First-principles data

Task: estimate the PBEsol result for hexagonal Ga2InP3 in P6_3mc, hexagonal.
Answer: lowest optical phonon at the zone centre (negative if imaginary) 39.20 cm⁻¹, mean lattice thermal conductivity at 300 K 39.51 W/(m K), lattice thermal conductivity across the c axis at 300 K 44.40 W/(m K) and mean lattice thermal conductivity at 300 K with a single isotope of each element 41.18 W/(m K)

Q: What does LDA+U give for MgCdS2 in I-42d?
A: The volume is 22.8 Å³/atom.

Task: estimate the HSE06 result for tetragonal Sn2HgMgP4 in I-4, tetragonal (uniaxially strained by +0.8% along [001]).
Answer: lowest optical phonon at the zone centre (negative if imaginary) 55.82 cm⁻¹

Task: estimate the r2SCAN+rVV10 result for Sn2TiTe6 in R-3.
Answer: volume 30.6 Å³/atom

Experimentally, SiC (4H, P63mc) at ambient pressure has a refractive index of 2.698 (at 498 nm). Experimentally, SiC (phase not stated) at ambient pressure has a size of the birefringence of 0.043 (visible). Experimentally, SiC (α) at ambient pressure has an electronic permittivity of 6.7 (from n squared).
Q: What does r2SCAN give for 10H-SiC in P3m1, trigonal (at a pressure of 4 GPa)?
A: The lowest optical phonon at the zone centre (negative if imaginary) is 94.34 cm⁻¹, the mean electronic relative permittivity is 6.571, the long-wavelength refractive index (mean over directions) is 2.563 and the birefringence (extraordinary less ordinary index) is 0.044.

Q: What does PBEsol give for rhombohedral Al5NP4 in R3m, rhombohedral?
A: The energy of formation is -0.55 eV/atom.

Q: What does LDA give for tetragonal Cu2AgMg in I4/mmm, tetragonal?
A: The volume is 13.7 Å³/atom.

Task: estimate the rSCAN result for rhombohedral CuAuSr2 in R3m, rhombohedral (remark: doubtful: it includes the strain energy of another functional's geometry).
Answer: energy of formation -0.41 eV/atom